Computed values

intermetallic WAl5 [P6_322] by BLYP -> formation energy -0.17 eV/atom
Nb2Se3 (niobium selenide) [P2_1/m] by HSE06 -> density of states within about 0.4 eV of the Fermi level 0.322 states/eV per atom
Cs2Au2TeSe [C2/m], superlattice period 2 + 2 by HSE06 -> hole mass (harmonic mean over directions) 0.755 m_e
D022 niobium trialuminide by MS0 -> calculated band gap 0.00 eV; vs experiment: NbAl3 (tI8 (Al3Ti type), I4/mmm): band gap 0 eV (a metal, no gap)
Hf2ZnN (hafnium zinc nitride) [Cmcm] by GGA-PBEsol -> volume 14.7 Å³/atom
MoWBC2 [Pmm2], superlattice period 2 + 2 by r²SCAN -> formation energy 0.35 eV/atom
NpO2F2 (neptunyl(VI) fluoride), sheet, bilayer, parallel stacking, O over O by PBEsol+U+SOC -> largest spin moment on one atom 1.089 μB, largest orbital moment on one atom, in size 1.922 μB
intermetallic Co4Pt2Al3Ga3 [Pmmm], superlattice period 1 + 1 by r²SCAN -> density of states within about 0.4 eV of the Fermi level 0.361 states/eV per atom
TaZrInGa [P4mm] by GGA-PBEsol -> elastic constant C33 202.8 GPa, elastic constant C44 86.93 GPa, highest zone-centre vibration of the computed cell 233.3 cm⁻¹, Poisson's ratio (Hill average) 0.321, longitudinal speed of sound in a polycrystal 4.450 km/s, transverse speed of sound in a polycrystal 2.286 km/s
LiNaTa2Se6 (lithium sodium tantalum selenide) [Amm2] by r²SCAN -> hole mass (harmonic mean over directions) 0.858 m_e
Zr2WSiGe [Pmc2_1], superlattice period 2 + 2 by PET-MAD-S 1.6 (machine-learned potential) -> bulk modulus 151 GPa
PrSCl [P4/nmm] by PET-OMat-S (machine-learned potential) -> volume 23.3 Å³/atom